Crystal  Symmetry  System  Method  Remark  Electron affinity [eV]  experimental value
BN  F-43m  (110) facet, 14.0 Å thick film  RPBE  -  4.02  BN (cubic, F-43m): electron affinity -0.3 eV
HgCdSSe  P3m1  (11-20) facet, 8.6 Å thick film  PBEsol  -  4.62  -
B₂PSb  P3m1  (11-20) facet, 3.5 Å thick film  PBE  -  4.36  -
tetragonal GeS2  I-42d  (110) surface, 13.8 Å film  PBEsol+D3(BJ)  -  4.64  -
berndtite (SnS₂)  P-3m1  atomically thin sheet, number of layers: 1  PBE+D3(BJ)  -  5.17  SnS2 (P-3m1): electron affinity 4.16 eV (single crystal, 300 K, slight surface contamination, possible band bending, XPS and IPES)
TlInAl2Br8  P-1  sheet, 2 layers  rev-vdW-DF2  -  4.07  -
TiSiN₂O  Cc  (010) facet, 11.6 Å thick film  LDA  -  3.70  -
SnGe  F-43m  (110) surface, 8.8 Å film, hydrogen-capped  PBE  -  3.97  -
B1 MgO  -  (110) facet, 17.9 Å thick film  r2SCAN+rVV10  -  2.23  MgO (Fm-3m): electron affinity 1.2 eV
perovskite MgGeO₃  -  (001) facet, 5.0 Å thick film  LAK  -  3.62  -
HgCd₂Mg₂TeSe₄  C2  (100) facet, 19.4 Å thick film  PBEsol  doubtful: the cells may differ in a second way, such as a distortion that only some of them made, so their differences needn't come from the stated change  4.76  -
B1 AgCl  -  (001) facet, 11.1 Å thick film  PBE0@PBE  -  3.78  AgCl (Fm-3m): electron affinity 3 eV
MgTa2O6  P42/mnm  (100) surface, 4.7 Å film  HSE06@PBE  -  3.98  -
AuGaPAs  R3m  (11-20) surface, 7.8 Å film  PBE  -  4.60  -
In₂BPSb₂  P3m1  (11-20) facet, 8.4 Å thick film  PBEsol  -  4.31  -
ordered GaTe₀.₅Se₀.₅  P3m1  atomically thin sheet, 3L  r2SCAN+D3(BJ)  doubtful  4.24  -
BP  -  thin (110)-oriented layer, ≈11 Å thick, P → As substitution at the outermost P sites  vdW-DF-C09  -  4.92  -
α-MoO3  Pnma  sheet, 2 layers  PBE0@PBE  -  6.01  MoO3 (Pnma): electron affinity 6.4 eV
ZnCdMg₂S₄  P3m1  (11-20) facet, 8.1 Å thick film  RPBE  -  3.18  -
ordered Ga₀.₈Al₀.₂P  R3m  (11-20) facet, 3.8 Å thick film  LDA  -  4.04  -
ordered Mg₀.₅Zn₀.₅O  Pmc2₁  (010) facet, 11.2 Å thick film  r2SCAN+rVV10  -  3.03  -
Ca₂BaS₃  P-3m1  (11-20) facet, 6.2 Å thick film  HSE06@PBE  -  1.98  -
Mg₂PCl  P3m1  (11-20) facet, 4.0 Å thick film  HSE06@PBE  -  3.04  -
SnS  Pnma  (010) facet, 6.0 Å thick film  HSE06@PBE  -  4.08  SnS (Pnma): electron affinity 3.65 eV (single crystal, 300 K, XPS and IPES)
Ag₂GeS₃  Cmc2₁  (010) facet, 6.9 Å thick film  PBE  -  4.46  -
ordered AlP₀.₂As₀.₈  I-4m2  (100) facet, 8.0 Å thick film  HSE06  -  4.07  -
MoSeTe  P6₃mc  atomically thin sheet, 3L  LDA  doubtful  5.57  -
OsSe₂  Pnnm  (010) facet, 6.0 Å thick film  PBEsol  -  4.97  -
ordered Mg₀.₅Zn₀.₅Br₂  -  atomically thin sheet  PBEsol+D3(BJ)  -  3.34  -
BiSbSeTe2  R3m  sheet, 3 layers  PBE+D3  doubtful  4.63  -
beta-Ga₂Se₃  -  (010) facet, 17.5 Å thick film  PBEsol  -  4.11  -
zinc-blende GaP  F-43m  (110) surface, 15.6 Å film  PBE  -  4.13  electron affinity 3.45 eV (single crystal, (110) face, cleaved surface, approximate preliminary value, photoemission)